DFT results

When CoNi2Ga in P4/mmm (-1% [001] uniaxial strain) is calculated with rVV10, the density of electronic states g(E) within roughly 0.2 eV on either side of the Fermi level is 1.139 states/eV per atom, the mean Fermi velocity ⟨vF⟩ is 1.933 10⁵ m/s, the spin polarisation near the Fermi level is -75.11 %, the largest local magnetic moment (spin contribution) is 1.295 μ_B, the E_strained − E_unstrained is 0.463 meV/atom and the uniaxial stress (tension positive) is -1.189 GPa.

When La2Cu2GeSi in P4mm is calculated with vdW-DF2, the density of electronic states g(E) within roughly 0.2 eV on either side of the Fermi level is 0.524 states/eV per atom.

We ran BEEF-vdW on Ti6PtSn2 in P-62m and found that its density of electronic states g(E) within roughly 0.2 eV on either side of the Fermi level is 1.001 states/eV per atom.

We ran DFT (PBEsol) on anti-ThCr2Si2-type La2BiO2 (biaxial ε∥ = -0.8%, (001) plane) and found that its density of electronic states g(E) within roughly 0.2 eV on either side of the Fermi level is 0.153 states/eV per atom, its E_strained − E_unstrained is 1.237 meV/atom and its avg. in-plane stress (+ = tension) is -1.116 GPa.

When TiTaCu in P4/nmm (external pressure of 9 GPa) is calculated with vdW-DF-cx, the density of electronic states g(E) within roughly 0.2 eV on either side of the Fermi level is 0.862 states/eV per atom.

We ran rev-vdW-DF2 on Ba2N2F in C2/c and found that its density of electronic states g(E) within roughly 0.2 eV on either side of the Fermi level is 0.369 states/eV per atom.

We ran rev-vdW-DF2 on Ag5AuCu2 in I4/mmm and found that its density of electronic states g(E) within roughly 0.2 eV on either side of the Fermi level is 0.276 states/eV per atom.

We ran optB86b-vdW on Zr3Te4 in R-3m and found that its density of electronic states g(E) within roughly 0.2 eV on either side of the Fermi level is 0.785 states/eV per atom.

When MnP-type WP (biaxial ε∥ = +1.5%, (001) plane) is calculated with vdW-DF3-opt2, the density of electronic states g(E) within roughly 0.2 eV on either side of the Fermi level is 0.431 states/eV per atom, the E_strained − E_unstrained is 5.489 meV/atom and the avg. in-plane stress (+ = tension) is 4.366 GPa.

We ran revTPSS on HfB in Cmcm and found that its density of electronic states g(E) within roughly 0.2 eV on either side of the Fermi level is 0.520 states/eV per atom and its mean Fermi velocity ⟨vF⟩ is 4.290 10⁵ m/s.

When TaPt8 in I4/mmm is calculated with r2SCAN-L, the density of electronic states g(E) within roughly 0.2 eV on either side of the Fermi level is 0.894 states/eV per atom.

When YZn2Si in Amm2 is calculated with DFT (PBEsol), the density of electronic states g(E) within roughly 0.2 eV on either side of the Fermi level is 0.316 states/eV per atom.